When orthorhombic gadolinium nickel carbide GdNiC$_2$ in Amm2, No. 38 is calculated with r2SCAN, the elastic constant (C11) is 214 GPa, the elastic constant (C12) is 72.8 GPa, the elastic constant (C13) is 82.6 GPa, the elastic constant (C22) is 378 GPa, the elastic constant (C23) is 149 GPa and the elastic constant (C33) is 320 GPa.
When hexagonal Ta$_4$GaC$_2$P in P$\bar{6}$m2, No. 187 is calculated with r2SCAN, the elastic constant (C11) is 368 GPa, the elastic constant (C12) is 110 GPa, the elastic constant (C13) is 176 GPa, the elastic constant (C33) is 344 GPa and the elastic constant (C44) is 182 GPa.